Simulation summary

Bi2GeO5 (Pnma); r2SCAN shifted to the HSE06 gap+SOC; refractive index for 589 nm light polarised parallel to the a-axis: 2.27; refractive index n along [010] at λ = 589 nm: 2.38; n (E ∥ c, λ = 589 nm): 2.24
IrK3LiO4 (No. 15); r2SCAN shifted to the HSE06 gap; refractive index n along [010] at λ = 589 nm: 1.88; n (λ = 589 nm, E at 10° to c): 1.91; refractive index n for 589 nm light polarised nearly normal to the b–c plane: 2.13